Calculated properties

Sr6SeTe5 [#12]
functional: HSE06 hybrid DFT
shortest distance between two atoms: 3.220 Å

Co2Pt2Ni3 [#12]
functional: DFT (PBEsol)
shortest distance between two atoms: 2.499 Å

Sr2Au3Ag [#8]
functional: r2SCAN meta-GGA
shortest distance between two atoms: 2.760 Å

SnZnGe2O6 [#15]
functional: DFT (PBEsol)
shortest distance between two atoms: 1.734 Å

ThPo2Br2 [C2/m]
functional: DFT (PBEsol)
shortest distance between two atoms: 2.892 Å

IrNi5 [#8]
functional: DFT (PBEsol)
shortest distance between two atoms: 2.442 Å

Sr2ScNbO6 [P21/c]
functional: HSE06 hybrid DFT
shortest distance between two atoms: 1.980 Å

InGa2P3 [#12]
functional: HSE06 hybrid DFT
shortest distance between two atoms: 2.193 Å